monoclinic ordered ReS0.5Se1.5 in Cm
functional: PET-OMat-S (machine-learned potential)
remark: doubtful: it includes the strain energy of another functional's geometry
E_form: -0.3 eV per atom

monoclinic Zr2TiS6 in C2/m
functional: LDA
E_form: -1.8 eV per atom

Mg8S5Se3 in P3m1
functional: PBEsol
E_form: -1.3 eV per atom

orthorhombic BaSrHfSnO6 in Pmmm
functional: PBE
E_form: -2.8 eV per atom

HfWN2 in P-6
functional: SevenNet-l3i5 (machine-learned potential)
E_form: -0.9 eV per atom

monoclinic La8Ni3MnO17 in C2
functional: PBE+U
E_form: -3.1 eV per atom

orthorhombic NbSi in Cmmm
functional: MACE-MPA-0 (machine-learned potential)
E_form: -0.3 eV per atom

trigonal InGaAlSb3 in P3m1
functional: optB88-vdW
E_form: -0.1 eV per atom

orthorhombic Re3MoO12 in Cmmm
functional: LDA
E_form: -2.0 eV per atom

cubic LaAg in Pm-3m
functional: LDA
E_form: -0.2 eV per atom

copper aluminate spinel
functional: MACE-MPA-0 (machine-learned potential)
E_form: -2.4 eV per atom
experiment: formation enthalpy = -1823 kJ/mol (298 K)

monoclinic Ta4Co7Ni in C2/m
functional: r²SCAN
remark: doubtful: it includes the strain energy of another functional's geometry
E_form: -0.1 eV per atom